DFT results

According to r²SCAN+rVV10, Pd2Te3(0001) surface in P-3m1, No. 164 (Te-terminated, with Pd and Te beneath) has a workfunction of 4.9 eV.